Calculated properties

TiN(100) slab with N/Ti termination and a CH3 adsorbate layer, cell cross-section 1.07 nm^2 / rev-vdW-DF2 / work function of the adsorbate-covered surface at 6.5 per nm²: 5.14 eV / mean Bader charge per adsorbate at 6.5 per nm²: -0.44 e / work function of the adsorbate-covered surface at 7.5 per nm²: 5.25 eV / mean Bader charge per adsorbate at 7.5 per nm²: -0.43 e / work function of the adsorbate-covered surface at 8.4 per nm²: 5.33 eV / mean Bader charge per adsorbate at 8.4 per nm²: -0.42 e